Calculated properties

BaC₂N₂S₂ (C2/c, #15); DFT-r2SCAN; avg. distance from Ba to its 4 NNs: 2.841 Å